We ran r2SCAN+rVV10 on a silver atom occupying a silicon lattice site (Ag(Si)) in dinickel orthosilicate spinel (1/4 substitution) and found that its total magnetization of the cell is 13 μB and its largest local magnetic moment (spin contribution) is 1.613 μB. When the (100) surface of YCo4Sn2Ge4 [I-42m] (9.8 Å film) is calculated with LDA (remark: doubtful: it includes the strain energy of another functional's geometry), the surface energy is 1.79 J m⁻². When a (100)-oriented Ni₃Ge surface [I4/mmm, no. 139] (9.0 Å thin film) is calculated with r²SCAN, the E_vac − EF is 4.78 eV. We ran r²SCAN on Ce₃InC [R3̄m, no. 166] and found that its DOS within ~0.4 eV of EF is 1.181 states/eV per atom, its near-EF spin polarization is 48.08 % and its largest local magnetic moment (spin contribution) is 0.726 μB. When a (110)-oriented HfIr₅Al₄ surface [P4/mmm, no. 123] (8.4 Å thin film) is calculated with HSE (remark: doubtful: it includes the strain energy of another functional's geometry), the surface energy is 2.56 J m⁻². We ran GGA-PBEsol on a nickel atom occupying an iron lattice site (Ni(Fe)) in FeMnAl₂ [P4/mmm, no. 123] (1/8 substitution) and found that its DOS within ~0.4 eV of EF is 0.828 states/eV per atom, its near-EF spin polarization is -36.19 %, its total magnetization of the cell is 17.95 μB and its largest local magnetic moment (spin contribution) is 2.221 μB. When RbKCu₂H₄ [F4̄3m, no. 216] is calculated with MACE-MPA-0 (machine-learned potential), the formation energy per atom is -0.13 eV atom⁻¹. When a cadmium atom occupying a gallium lattice site (Cd(Ga)) (6-fold site) in alpha-Ga₄GeO₈ (1/8 substitution) is calculated with r²SCAN, the lattice parameter a is 12.53 Å, the unit-cell edge length b is 3.035 Å, the unit cell dimension c is 9.545 Å, the ⟨dNN⟩ (dopant site, 6-fold coordination) is 2.184 Å and the lattice volume change on a per-atom basis is 4.509 %. We ran revTPSS on Ir₂CuNi [Pmm2, no. 25] and found that its DOS within ~0.4 eV of EF is 1.152 states/eV per atom. We ran HSE on a neutral Cd vacancy (next to 4 Se) in Cd5S2Se3 [I-4m2] (30-atom cell, from the pure elements) (remark: doubtful: it includes the strain energy of another functional's geometry) and found that its energy of formation is 4.63 eV. When a neutral selenium vacancy (V(Se)) (site 4 of 4) in ordered In₀.₅Ga₀.₅Se [P3m1, no. 156] (32-atom supercell, referenced to the pure elements) is calculated with LDA (remark: doubtful: it includes the strain energy of another functional's geometry), the energy of formation is 2.18 eV. When a neutral Te vacancy (6-fold site) in Bi2Sb2S3Te3 [C2/m] (30-atom cell, from the pure elements) is calculated with rev-vdW-DF2, the energy of formation is 1.56 eV. We ran SevenNet-l3i5 (machine-learned potential) on a neutral zinc-on-tin antisite defect (Zn(Sn)) in ZnGa₂SnN₄ [I4̄, no. 82] (40-atom supercell, referenced to the pure elements) and found that its energy of formation is 2.14 eV. When In₂GaAl₃Sb₆ [P4̄m2, no. 115] is calculated with AM05, the computed largest energy gap near the Fermi level is 0.434 eV and the computed HOMO-LUMO energy gap ΔEHL is 0.434 eV. When Nb₂Mn₃Ge [R3̄m, no. 166] is calculated with PET-OMat-S (machine-learned potential), the formation energy per atom is -0.29 eV atom⁻¹. When a (112̄0)-oriented SrRuOsO₆ surface [P312, no. 149] (5.3 Å thin film) is calculated with r²SCAN, the magnetic moment per atom is 0.00 μ_B/atom. We ran GGA-PBEsol on a neutral niobium-on-ruthenium antisite defect (Nb(Ru)) in NbRu₂Fe [Fm3̄m, no. 225] (32-atom supercell, referenced to the pure elements) and found that its energy of formation is 0.52 eV. We ran TM on Y₄SiPTe₂ [P2/m, no. 10] and found that its formation energy per atom is -1.44 eV atom⁻¹. When a gallium atom occupying a silicon lattice site (Ga(Si)) in Sc₃Zn₄Si₂ [P31m, no. 157] (1/6 substitution) is calculated with GGA-PBEsol, the energy of substitution is 0.19 eV. We ran GGA-PBEsol on ScSe (scandium monoselenide) [P6̄m2, no. 187] and found that its DOS within ~0.4 eV of EF is 0.997 states/eV per atom. When a neutral boron vacancy (V(B)) in Ba₃Rh₇B₂ [C2/m, no. 12] (periodic cell with 36 atoms) is calculated with r²SCAN, the average outward relaxation of the first-neighbor shell around the defect is 0.015 Å and the greatest distance moved by any host atom is 0.078 Å. We ran HSE on a (010)-oriented Sc₆O₅ surface [C2/m, no. 12] (9.4 Å thin film) (remark: doubtful: it includes the strain energy of another functional's geometry) and found that its surface energy is 1.40 J m⁻². When a (100)-oriented Mn₅Fe surface [Cmmm, no. 65] (10.5 Å thin film) is calculated with GGA-PBEsol (remark: doubtful: the cells may be in different spin or electronic states, so their differences needn't come from the stated change), the surface energy is 3.46 J m⁻². When a niobium atom occupying a zirconium lattice site (Nb(Zr)) in ZrZn₃ [P6₃/mmc, no. 194] (1/6 substitution) is calculated with r²SCAN, the lattice parameter a is 5.803 Å, the unit cell dimension c is 4.330 Å, the ⟨dNN⟩ (dopant site, 12-fold coordination) is 2.805 Å and the lattice volume change on a per-atom basis is -1.390 %. When a (100)-oriented CoNi₂Al₄ surface [C2/m, no. 12] (4.4 Å thin film) is calculated with r²SCAN, the surface energy is 1.61 J m⁻². We ran GGA-PBEsol on YNiAl₂ [Cmcm, no. 63] and found that its Debye temperature from elastic constants is 449.4 K. When Ni (nickel) is calculated with GGA-PBEsol, the magnetic moment per atom is 0.61 μ_B/atom. When it is measured, the saturation moment per atom is 0.6 μB (bulk). We ran PBEsol+DMFT on Pd₆NiCu [P4/mmm, no. 123] and found that its largest paramagnetic-state d-shell local moment at long times is 0.844 μB and its highest instantaneous on-site magnetic moment of the d electrons is 1.051 μB. When MgNbOsGa [F4̄3m, no. 216] is calculated with HSE, the computed largest energy gap near the Fermi level is 0.931 eV and the computed HOMO-LUMO energy gap ΔEHL is 0.931 eV. We ran vdW-DF3-opt1 on a (010)-oriented TaPd₆Cu₅ surface [Cmmm, no. 65] (17.6 Å thin film) and found that its E_vac − EF is 4.89 eV. We ran HISS on C15 TiCo2 [Fd-3m] and found that its DOS within ~0.4 eV of EF is 0.832 states/eV per atom. We ran GGA-PBEsol on ordered Sr₁.₅Ca₀.₅Zn [P4/mmm, no. 123] and found that its formation energy per atom is -0.10 eV atom⁻¹.